DFT results

* a-Al₂O₃–MgO (55 mol% Al₂O₃, 45 mol% MgO): r²SCAN+rVV10 (remark: a learned potential made the glass; this method failed its lab check; its conductivities tend to be low) Allen-Feldman thermal conductivity at 300 K 1.53 W/m·K, coefficient of thermal diffusivity at 300 K 0.605 mm²/s
* amorphous HfO₂-doped ZrO₂ (20 mol% HfO₂): r²SCAN+rVV10 (remark: a learned potential made the glass; this method failed its lab check; its conductivities tend to be low) Allen-Feldman thermal conductivity at 300 K 0.999 W/m·K, coefficient of thermal diffusivity at 300 K 0.397 mm²/s
* amorphous As26Se46Te28: r²SCAN+rVV10 (remark: a learned potential made the glass; this method failed its lab check; its conductivities tend to be low) Allen-Feldman thermal conductivity at 300 K 0.141 W/m·K, coefficient of thermal diffusivity at 300 K 0.111 mm²/s
* a-HfO₂-TiO₂ (molar ratio 77:23): r²SCAN+rVV10 (remark: a learned potential made the glass; this method failed its lab check; its conductivities tend to be low) Allen-Feldman thermal conductivity at 300 K 0.874 W/m·K, coefficient of thermal diffusivity at 300 K 0.335 mm²/s
* a-HfO₂–SiO₂–ZrO₂ (47 mol% HfO₂, 31 mol% SiO₂, 22 mol% ZrO₂): r²SCAN+rVV10 (remark: a learned potential made the glass; this method failed its lab check; its conductivities tend to be low) Allen-Feldman thermal conductivity at 300 K 0.732 W/m·K, coefficient of thermal diffusivity at 300 K 0.318 mm²/s
* a-B₅H₂₄Si₇₁ (mass density 1.995 g cm⁻³): r²SCAN+rVV10 (remark: a learned potential made the glass; the alloy has partly unmixed; this method failed its lab check; its conductivities tend to be low) Allen-Feldman thermal conductivity at 300 K 0.551 W/m·K, coefficient of thermal diffusivity at 300 K 0.333 mm²/s
* amorphous Ag21Te79: r²SCAN+rVV10 (remark: a learned potential made the glass; this method failed its lab check; its conductivities tend to be low) Allen-Feldman thermal conductivity at 300 K 0.177 W/m·K, coefficient of thermal diffusivity at 300 K 0.136 mm²/s
* a-SiO₂–Al₂O₃–B₂O₃ (68.4 mol% SiO₂, 18.4 mol% Al₂O₃, 13.2 mol% B₂O₃): r²SCAN+rVV10 (remark: a learned potential made the glass; this method failed its lab check; its conductivities tend to be low) Allen-Feldman thermal conductivity at 300 K 0.872 W/m·K, coefficient of thermal diffusivity at 300 K 0.470 mm²/s
* a-ZnO–SiO₂–SnO₂ (57 mol% ZnO, 22 mol% SiO₂, 21 mol% SnO₂): r²SCAN+rVV10 (remark: a learned potential made the glass; this method failed its lab check; its conductivities tend to be low) Allen-Feldman thermal conductivity at 300 K 0.720 W/m·K, coefficient of thermal diffusivity at 300 K 0.290 mm²/s
* a-SnO₂–SiO₂–WO₃ (57 mol% SnO₂, 29 mol% SiO₂, 14 mol% WO₃): r²SCAN+rVV10 (remark: a learned potential made the glass; this method failed its lab check; its conductivities tend to be low) Allen-Feldman thermal conductivity at 300 K 0.562 W/m·K, coefficient of thermal diffusivity at 300 K 0.272 mm²/s
* a-Hf₀.₆₅Mg₀.₂₇Sr₀.₀₈O₁.₅₁N₀.₁: r²SCAN+rVV10 (remark: a learned potential made the glass; this method failed its lab check; its conductivities tend to be low) Allen-Feldman thermal conductivity at 300 K 0.785 W/m·K, coefficient of thermal diffusivity at 300 K 0.319 mm²/s
* a-Al₂O₃–ZnO–In₂O₃ (28.9 mol% Al₂O₃, 51.9 mol% ZnO, 19.3 mol% In₂O₃): r²SCAN+rVV10 (remark: a learned potential made the glass; this method failed its lab check; its conductivities tend to be low) Allen-Feldman thermal conductivity at 300 K 0.839 W/m·K, coefficient of thermal diffusivity at 300 K 0.325 mm²/s
* a-In₂O₃–HfO₂–SiO₂–GeO₂ (33.3 mol% In₂O₃, 36 mol% HfO₂, 22.7 mol% SiO₂, 8 mol% GeO₂): r²SCAN+rVV10 (remark: a learned potential made the glass; this method failed its lab check; its conductivities tend to be low) Allen-Feldman thermal conductivity at 300 K 0.692 W/m·K, coefficient of thermal diffusivity at 300 K 0.290 mm²/s
* a-Ge₃₈Sb₂₉Se₃₃ (at.%): r²SCAN+rVV10 (remark: a learned potential made the glass; this method failed its lab check; its conductivities tend to be low) Allen-Feldman thermal conductivity at 300 K 0.181 W/m·K, coefficient of thermal diffusivity at 300 K 0.126 mm²/s
* a-Al₂O₃–SiO₂–TiO₂ (53.8 mol% Al₂O₃, 33.8 mol% SiO₂, 12.3 mol% TiO₂): r²SCAN+rVV10 (remark: a learned potential made the glass; this method failed its lab check; its conductivities tend to be low) Allen-Feldman thermal conductivity at 300 K 1.28 W/m·K, coefficient of thermal diffusivity at 300 K 0.551 mm²/s
* a-B₃₇C₂₇H₅N₃₁ (mass density 2.925 g cm⁻³): r²SCAN+rVV10 (remark: a learned potential made the glass; the glass is under strong stress; this method failed its lab check; its conductivities tend to be low) Allen-Feldman thermal conductivity at 300 K 1.98 W/m·K, coefficient of thermal diffusivity at 300 K 0.855 mm²/s
* amorphous Al45Si30Y25 oxynitride with 12% N: r²SCAN+rVV10 (remark: a learned potential made the glass; this method failed its lab check; its conductivities tend to be low) Allen-Feldman thermal conductivity at 300 K 0.976 W/m·K, coefficient of thermal diffusivity at 300 K 0.439 mm²/s
* amorphous Al55Ca26P19 oxide: r²SCAN+rVV10 (remark: a learned potential made the glass; this method failed its lab check; its conductivities tend to be low) Allen-Feldman thermal conductivity at 300 K 0.955 W/m·K, coefficient of thermal diffusivity at 300 K 0.434 mm²/s
* a-Ge₃₁Te₄₈Se₂₁ (at.%): r²SCAN+rVV10 (remark: a learned potential made the glass; this method failed its lab check; its conductivities tend to be low) Allen-Feldman thermal conductivity at 300 K 0.125 W/m·K, coefficient of thermal diffusivity at 300 K 0.105 mm²/s
* a-GeO₂–Nb₂O₅–TiO₂ (73.7 mol% GeO₂, 17 mol% Nb₂O₅, 9.4 mol% TiO₂): r²SCAN+rVV10 (remark: a learned potential made the glass; the cells have voids; this method failed its lab check; its conductivities tend to be low) Allen-Feldman thermal conductivity at 300 K 0.625 W/m·K, coefficient of thermal diffusivity at 300 K 0.326 mm²/s
* a-Ta₂O₅–ZrO₂–Y₂O₃ (30.1 mol% Ta₂O₅, 60.1 mol% ZrO₂, 9.8 mol% Y₂O₃): r²SCAN+rVV10 (remark: a learned potential made the glass; this method failed its lab check; its conductivities tend to be low) Allen-Feldman thermal conductivity at 300 K 0.825 W/m·K, coefficient of thermal diffusivity at 300 K 0.345 mm²/s
* a-In₂O₃–SiO₂ (90.5 mol% In₂O₃, 9.5 mol% SiO₂): r²SCAN+rVV10 (remark: a learned potential made the glass; this method failed its lab check; its conductivities tend to be low) Allen-Feldman thermal conductivity at 300 K 0.755 W/m·K, coefficient of thermal diffusivity at 300 K 0.309 mm²/s